- Nb₂WSi₂ [P4/mbm, #127]: HSE density of states within about 0.2 eV of the Fermi energy 0.422 states/eV per atom
- Ag₂Pb₂SeTeF₂ [P4mm, #99]: r²SCAN lowest optical phonon frequency at Γ (imaginary shown as negative) 21.24 cm-1
- YHBrI [P63mc], -1% uniaxial strain along [0001]: HSE06+D3 calculated bandgap 4.08 eV
- SnLi₂MgTe₄ [I4̄, #82], at 1 GPa: GGA-PBEsol lowest optical phonon frequency at Γ (imaginary shown as negative) 31.45 cm-1
- PdCa₂H₄ [I4/mmm, #139]: MACE-MPA-0 (machine-learned potential) (remark: without LO-TO splitting) highest optical phonon frequency at Γ 1780 cm-1
- Be₂AsN₃ [Cmc2₁, #36]: GW (G0W0@r2SCAN) calculated bandgap 5.51 eV
- TaPtGa [F-43m], +2% uniaxial strain along [110]: WC calculated bandgap 0.89 eV
- Pd2AuIn [P4/mmm]: SCAN+rVV10 formation enthalpy -0.49 eV/atom
- In7SnPb [P312]: OFR2 formation enthalpy 0.02 eV/atom
- Co₂RuNb [P4/mmm, #123]: r2SCAN+rVV10 volume 12.7 Å³/atom
- Mo₃S₃Se₂Te [Cm, #8]: HSE06+D3(BJ) calculated bandgap 1.11 eV
- BiCaSe₃ [C2/m, #12]: r²SCAN (remark: doubtful: two programs disagree under PBEsol) direction-averaged hole mass m_h (harmonic mean) 0.471 mₑ